DFT results

GaInN2 (P4/mmm) was studied in DFT (r2SCAN), where its density of states at the Fermi energy equals 0.086 states/eV per atom.
Within DFT (PBEsol), CoPd2Si6 (Immm) (on the lattice of CoNi2Si6) is found to have a density of states at the Fermi energy of 0.121 states/eV per atom.
tetragonal ZrVC2 (No. 123) was studied in DFT (r2SCAN), where its density of states at the Fermi energy equals 0.486 states/eV per atom and its average Fermi velocity equals 4.084 10⁵ m/s.
hexagonal LiAg3 (No. 194) (+3% biaxial strain in the (0001) plane) was studied in DFT (PBE), where its density of states at the Fermi energy equals 0.293 states/eV per atom, its elastic strain energy equals 11.94 meV per atom and its mean in-plane stress σ∥ (positive = tensile) equals 3.429 GPa.
Within DFT (LDA), tetragonal HfNbNi2 (No. 123) is found to have a density of states at the Fermi energy of 1.032 states/eV per atom.
rhombohedral V2CO (No. 166) was studied in DFT (PBEsol), where its density of states at the Fermi energy equals 0.519 states/eV per atom and its average Fermi velocity equals 4.207 10⁵ m/s.
rock-salt ZrN (Fm-3m) (+1% uniaxial strain along [001]) was studied in DFT (PBEsol), where its density of states at the Fermi energy equals 0.331 states/eV per atom, its average Fermi velocity equals 10.28 10⁵ m/s, its elastic strain energy equals 1.816 meV per atom and its longitudinal stress in uniaxial tension (+) or compression (−) equals 5.074 GPa.
trigonal iron ditelluride (No. 164) was studied in DFT (LDA) (remark: not the ground state), where its density of states at the Fermi energy equals 1.223 states/eV per atom, its average Fermi velocity equals 2.250 10⁵ m/s, its spin polarization near the Fermi level equals -71.69 %, its largest local spin magnetic moment μ_spin equals 1.433 μ_B and its relative total energy (Pnnm phase taken as zero) equals 133.4 meV per atom.
Within DFT (LDA), trigonal SnReS2Se2 (No. 156) is found to have a density of states at the Fermi energy of 0.514 states/eV per atom.
Within DFT (LDA), monoclinic HfSnSe4 (No. 10) is found to have a density of states at the Fermi energy of 0.258 states/eV per atom.
tetragonal CuZn7C2 (No. 123) was studied in DFT (PBE) (remark: doubtful), where its density of states at the Fermi energy equals 0.332 states/eV per atom.
trigonal TiSSe (No. 164) was studied in PBE+D3(BJ), where its density of states at the Fermi energy equals 0.289 states/eV per atom.
Within DFT (PBE), NiSi2 (Fm-3m) is found to have a density of states at the Fermi energy of 0.304 states/eV per atom, an average Fermi velocity of 6.862 10⁵ m/s, a modulus of rigidity (Hill average) of 47.97 GPa, an aggregate Young's modulus Y (VRH) of 129.6 GPa, a C11 of 181.3 GPa and a C12 of 126.8 GPa.
Within DFT (r2SCAN), Ti (Im-3m) is found to have a density of states at the Fermi energy of 2.139 states/eV per atom and an average Fermi velocity of 3.035 10⁵ m/s.
cubic Li2PdIn (No. 216) (+2% uniaxial strain along [111]) was studied in DFT (PBE), where its density of states at the Fermi energy equals 0.386 states/eV per atom, its average Fermi velocity equals 8.639 10⁵ m/s, its elastic strain energy equals 1.594 meV per atom and its longitudinal stress in uniaxial tension (+) or compression (−) equals 1.760 GPa.
Within rSCAN, cubic Cs2AuTiF6 (No. 225) (at 3 GPa) is found to have a density of states at the Fermi energy of 0.585 states/eV per atom.